{"formula": "interface between amorphous B0.8Ta0.2O1.7 and Ga2AsP", "xc": "r2SCAN with hybrid band edges", "remark": "a learned potential made the glass; this method failed its lab check", "conduction band discontinuity (B0.8Ta0.2O1.7 relative to Ga2AsP) [eV]": 1.76, "valence band discontinuity (barrier for holes) [eV]": 3.953}
{"formula": "Tb on GaAs(110)", "xc": "r2SCAN with HSE06 band edges", "remark": "this method failed a lab check: a barrier's change between two contacts on one III–V crystal; this method failed a lab check: a barrier's change between two nitrides or other such compounds on Si or Ge; 4f levels left out", "n-type Schottky barrier height [eV]": 0.46, "p-type Schottky barrier height [eV]": 0.76, "lab value": "Tb on GaAs: Schottky barrier for electrons 0.84 eV (single crystal, (100) face, n-type, I-V)"}
{"formula": "Fddd TiSi2(111) on P21/m HfS3(001)", "xc": "r2SCAN+rVV10 with HSE06 band edges", "remark": "this method failed a lab check: a barrier's change between two metals on one substrate", "n-type Schottky barrier height [eV]": 0.22, "p-type Schottky barrier height [eV]": 1.72}
{"formula": "amorphous Hf0.5Ti0.5O1.71N0.19 on 4H-SiC", "xc": "r2SCAN with hybrid band edges", "remark": "a learned potential made the glass; this method failed a lab check: barrier for electrons", "conduction band discontinuity (Hf0.5Ti0.5O1.71N0.19 relative to 4H-SiC) [eV]": -0.273}
{"formula": "Rh2P (111) contact to Ca5P3O12F (11-20)", "xc": "r2SCAN+rVV10 with HSE06 band edges", "remark": "this method failed a lab check: a barrier's change between two metals on one substrate", "n-type Schottky barrier height [eV]": 4.09, "p-type Schottky barrier height [eV]": 3.45}
{"formula": "Nb2GaC (0001) contact to YScO3 (110)", "xc": "r2SCAN+rVV10 with HSE06 band edges", "remark": "this method failed a lab check: a barrier's change between two metals on one substrate", "n-type Schottky barrier height [eV]": 1.79, "p-type Schottky barrier height [eV]": 4.51}
{"formula": "TiAlN2 (001) [rock salt (100)] contact to hexagonal CdS (10-10)", "xc": "r2SCAN+rVV10 with HSE06 band edges", "remark": "this method failed a lab check: a barrier's change between two metals on one substrate", "n-type Schottky barrier height [eV]": 0.11, "p-type Schottky barrier height [eV]": 2.08}
{"formula": "amorphous Zr0.8Sc0.2O1.9 on 4H-SiC", "xc": "r2SCAN with hybrid band edges", "remark": "a learned potential made the glass; this method failed a lab check: barrier for electrons", "conduction band discontinuity (Zr0.8Sc0.2O1.9 relative to 4H-SiC) [eV]": 0.455}
{"formula": "ThP (100) contact to OsAs2 (010)", "xc": "r2SCAN+rVV10 with HSE06 band edges", "remark": "this method failed a lab check: a barrier's change between two metals on one substrate", "n-type Schottky barrier height [eV]": 0.27, "p-type Schottky barrier height [eV]": 0.99}
{"formula": "PdSi on Si(001), with segregated Au", "xc": "r2SCAN with HSE06 band edges", "remark": "this method failed its lab check", "n-type Schottky barrier height [eV]": 0.70, "p-type Schottky barrier height [eV]": 0.42}
{"formula": "Pnma TiSi(210) on P4/nmm LiOH(001)", "xc": "r2SCAN+rVV10 with HSE06 band edges", "remark": "this method failed a lab check: a barrier's change between two metals on one substrate", "n-type Schottky barrier height [eV]": 1.62, "p-type Schottky barrier height [eV]": 4.56}
{"formula": "Sb in place of Si at the interface of WSi2(110) on Si(111)", "case": "1.95×10¹⁴ per cm²", "xc": "HSE", "remark": "a nearly equal site gives another shift; an idealized interface; the same calculation in r2SCAN failed its lab check", "electron Schottky barrier height [eV]": 0.06, "ΦBp [eV]": 1.10}